1. MnCo5Ga6 (space group Immm), neutral Ga vacancy (14-fold site), 24-atom cell: DFT-r2SCAN (remark: doubtful) density of states within about 0.4 eV of the Fermi level 0.478 states/eV per atom, spin polarisation near the Fermi level -0.83 %, net spin moment of the cell 9.939 μB, largest spin moment on one atom 3.627 μB
2. BaRh4Si4 (space group I4/m): HSE12 density of states within about 0.4 eV of the Fermi level 0.255 states/eV per atom
3. Ca5Sn2Sb (space group Fmmm): DFT-HSE06 density of states within about 0.4 eV of the Fermi level 0.246 states/eV per atom
4. Ru2CoAl3 (space group P-3m1), Ag_Ru center, sublattice concentration 1/12: r2SCAN+rVV10 density of states within about 0.4 eV of the Fermi level 0.524 states/eV per atom
5. La2Pt3AuSi4 (space group P-4m2): DFT-HSE06 density of states within about 0.4 eV of the Fermi level 0.348 states/eV per atom
6. NbSi3C4 (space group Pm), Ge_C center (site 1 of 8), sublattice concentration 1/16: DFT-PBEsol density of states within about 0.4 eV of the Fermi level 0.219 states/eV per atom
7. Sr2SnBiO6 (space group Fm-3m): DFT-PBEsol density of states within about 0.4 eV of the Fermi level 0.103 states/eV per atom, highest zone-centre vibration of the computed cell 699.2 cm⁻¹
8. bcc Fe (space group Im-3m), Sc substituting for Fe, 1 in 32: DFT-PBEsol density of states within about 0.4 eV of the Fermi level 0.949 states/eV per atom, spin polarisation near the Fermi level 29.35 %, net spin moment of the cell 65.95 μB, largest spin moment on one atom 2.235 μB
9. FePd6Cu2 (space group Fmmm): DFT-r2SCAN density of states within about 0.4 eV of the Fermi level 0.623 states/eV per atom, spin polarisation near the Fermi level -29.77 %, largest spin moment on one atom 3.496 μB
10. HfTi3Ga2 (space group Pmc21), neutral Ti interstitial, 24-atom cell: DFT-r2SCAN density of states within about 0.4 eV of the Fermi level 0.968 states/eV per atom
11. ordered PtGe0.5Si0.5 (space group Pmc21): DFT-HSE06 density of states within about 0.4 eV of the Fermi level 0.202 states/eV per atom
12. LaYPd6 (space group P4/mmm), neutral Y_Pd center (next to 8 Pd and 4 Y), 32-atom host supercell: mTASK density of states within about 0.4 eV of the Fermi level 0.213 states/eV per atom
13. W3CoB3 (space group Cmcm), Nb_W center (15-fold site), sublattice concentration 1/18: DFT-HSE06 density of states within about 0.4 eV of the Fermi level 0.322 states/eV per atom
14. Ta3AlC (space group Cmcm), Hf_Ta center (15-fold site), dopant: Hf, 8.33%: DFT-PBEsol density of states within about 0.4 eV of the Fermi level 0.409 states/eV per atom
15. LaFeAl4 (space group Pmma): DFT-PBEsol density of states within about 0.4 eV of the Fermi level 0.609 states/eV per atom, shear modulus (Hill average) 59.70 GPa, Young's modulus (Hill average) 146.4 GPa, Poisson's ratio (Hill average) 0.226, longitudinal speed of sound in a polycrystal 5.998 km/s, transverse speed of sound in a polycrystal 3.567 km/s
16. WSi4C5 (space group R3m), V substituting for W, 1 in 4: vdW-DF-cx density of states within about 0.4 eV of the Fermi level 0.220 states/eV per atom